DFT results

Compound	Symmetry	Method	Calculated band gap [eV]
LuMgF5	Pmma	HSE06 hybrid DFT	8.0
TiRuIrIn	P4_2/mmc	r2SCAN meta-GGA	0.0
SrSn2As2	R-3m	HSE06 hybrid DFT	0.1
Ge3SiO8	Cmmm	HSE06 hybrid DFT	4.5
Ag3GeS3Cl	Cmc2_1	r2SCAN meta-GGA	0.8
scheelite-type sodium pertechnetate	-	DD-r2SCANH with spin-orbit coupling	5.8
CdSiN2	I-42d	DD-RSH-CAM with spin-orbit coupling	3.5
Li2TiWO6	Pnn2	r2SCAN meta-GGA	2.6